Calculated properties

According to PBEsol, CdMnTe2 in Cm (+0.75% uniaxial strain along [010]) has a largest Cd–ligand distance in the first coordination shell of 2.802 angstrom and a mean ε_trans of -0.278 %. At the PBE level, HfTaN2 in P4/nmm shows a volume of 11.3 Å^3/atom. According to WC, Mn5CdTe in P4/mmm has a near-Fermi-level density of states (DOS, window half-width ≈ 0.4 eV) of 0.867 states/eV per atom and a maximum local spin moment of 3.006 μB. According to PBEsol, Zn2Na2CSe in No. 99 (+3% strain along the [110] axis, no transverse cell relaxation) has a m_e* of 0.11 mₑ. At the B3LYP level, Ti2ZrBaO7 in No. 74 shows a computed band-gap energy of 4.25 eV. At the PBE level, Pb2SeTe in P4/mmm (+1.5% uniaxial strain along [110]) (remark: without LO-TO splitting) shows a highest optical phonon frequency at Γ of 77 cm^-1. According to r2SCAN, MoCrN2 in No. 164 (at 4 GPa) (remark: doubtful) has a computed band-gap energy of 0.00 eV. According to MACE-MPA-0 (machine-learned potential), AlGa4BP6 in No. 8 has a lowest zone-center optical phonon frequency (negative if imaginary) of 77.94 cm^-1.